According to r2SCAN meta-GGA, the (001) surface of Ta2WC3 in I4/mmm (6.6 Å film) has a surface energy of 1.50 J/m².
At the r2SCAN meta-GGA level, Pb_Mg in Mg2 Pd3 Sn3 in No. 193 (substituted fraction x = 1/8) shows a density of states within about 0.4 eV of the Fermi level of 0.333 states/eV per atom.
According to PET-OMAD-S (machine-learned potential), ordered Sc0.5Al0.5N in No. 26 has a shear modulus (Hill average) of 57.87 GPa, a Young's modulus (Hill average) of 152.3 GPa, a Poisson's ratio (Hill average) of 0.316, a longitudinal speed of sound in a polycrystal of 7.734 km/s, a transverse speed of sound in a polycrystal of 4.016 km/s and an elastic Debye temperature of 591.8 K.
At the r2SCAN meta-GGA level, the (10-10) ordered InP0.25As0.75 surface in No. 166 (5.7 Å thick) shows a work function of 4.66 eV.
According to r2SCAN meta-GGA, the (11-20) Ag1 Au3 Zn4 surface in No. 166 (4.4 Å thick) has a density of states within about 0.2 eV of the Fermi level of 0.358 states/eV per atom.
According to r2SCAN+SOC, the (100) surface of LaPt2ZnSi in P4/nmm (4.2 Å film) has a work function of 3.60 eV.
According to HSE06 hybrid DFT, the (110) C2 N3 Nb2 Ti3 surface in No. 139 (8.6 Å thick) has a density of states within about 0.2 eV of the Fermi level of 0.309 states/eV per atom.
At the GGA-PBEsol level, Mn_Ti in Ge1 Pd1 Ti1 in No. 157 (substituted fraction x = 1/9) shows a substitution energy of 1.79 eV.
At the r2SCAN meta-GGA level, Ti_Al (site 2 of 3) in ordered In0.25Ga0.375Al0.375P in No. 6 (substituted fraction x = 1/6) shows a lattice constant a of 6.846 Å, a lattice constant b of 3.954 Å, a lattice constant c of 13.11 Å, a mean distance from the doped site to its 4 nearest neighbours of 2.443 Å and a change in volume per atom of 0.780 %.
At the r2SCAN+SOC level, the (100) Ba1 Mg1 S2 surface in No. 62 (3.6 Å thick) (remark: doubtful: it includes the strain energy of another functional's geometry) shows a surface energy of 0.60 J/m².
According to DFT-LDA, Va_Al^{0} (site 2 of 3) in Al3 As5 Ga3 Sb1 in No. 6 (24-atom cell, chemical potentials of the pure elements) (remark: doubtful: it includes the strain energy of another functional's geometry) has a formation energy of 2.69 eV.
At the r2SCAN meta-GGA level, the (110) Al2 Au1 Ti3 surface in No. 123 (6.0 Å thick) shows a surface energy of 1.79 J/m².
According to HSE06 hybrid DFT, As substituting for Sn in ilmenite-type ZnSnO3 in R-3 (1 in 8) has a substitution energy of 2.74 eV.
At the r2SCAN meta-GGA level, the (100) As1 Ni1 O4 surface in No. 109 (9.3 Å thick) shows a work function of 7.50 eV.
At the PET-OMAD-S+D3(BJ) (machine-learned potential) level, Al5Sb3Se3 in Pmm2 shows a formation energy of -0.31 eV per atom.
According to r2SCAN meta-GGA, Ga_Zn in F8 Mg1 Sr1 Zn2 in No. 65 (substituted fraction x = 1/8) (remark: doubtful: a missing or small moment may come from starting with too little spin, or none) has a substitution energy of 1.64 eV.